First-principles data

AM05 predicts that Al2GaN3 (space group P3m1, No. 156) has an electron effective mass m* of 0.29 m₀.